Simulation summary

We ran r2SCAN+rVV10 on trigonal ZrSe₂(0001) grown on orthorhombic RuP₂(010) and found that its ideal work of separation is 0.458 J m-2, its shortest distance across the interface is 2.33 Å and its dipole potential step across the interface is 0.147 eV.
We ran r2SCAN+rVV10 on cubic InSb(110) grown on monoclinic Y₂Si₂O₇(010) and found that its ideal work of separation is 0.503 J m-2, its shortest distance across the interface is 2.19 Å and its dipole potential step across the interface is 1.74 eV.
When bcc Na(110) grown on δ-Ni₂Si(100), lattice match 2 is calculated with r2SCAN+rVV10, the ideal work of separation is 1.75 J m-2, the shortest distance across the interface is 2.91 Å and the ΔΦ (film relative to the substrate) is -1.74 eV.
When cubic Ca₃BiN(110) grown on cubic Si(110) is calculated with r2SCAN+rVV10, the ideal work of separation is 1.55 J m-2, the shortest distance across the interface is 1.75 Å and the dipole potential step across the interface is -3.46 eV.
When AlB2-type YSi₂(101̄0) grown on fcc Al(100), lattice match 2 is calculated with r2SCAN+rVV10, the ideal work of separation is 2.21 J m-2, the shortest distance across the interface is 2.60 Å and the ΔΦ (film relative to the substrate) is 0.242 eV.
We ran r2SCAN+rVV10 on rhombohedral CuRhO₂(011̄2) grown on rhombohedral CuAlO₂(011̄2) and found that its ideal work of separation is 1.71 J m-2, its shortest distance across the interface is 1.88 Å and its dipole potential step across the interface is 0.478 eV.
When the interface between Cu(111) and Sr-terminated orthorhombic perovskite-structured SrSnO₃(010) is calculated with r2SCAN+rVV10 (remark: this method failed a lab check: a work of adhesion's change between two substrates), the ideal work of separation is 0.820 J m-2, the min(W_sep, 2γ_metal) is 0.821 J m-2 and the wetting angle θ is 124 degrees.
We ran r2SCAN+rVV10 on fcc Al(100) grown on antifluorite Rh₂P(111) and found that its ideal work of separation is 3.13 J m-2, its shortest distance across the interface is 2.35 Å and its ΔΦ (film relative to the substrate) is -0.396 eV.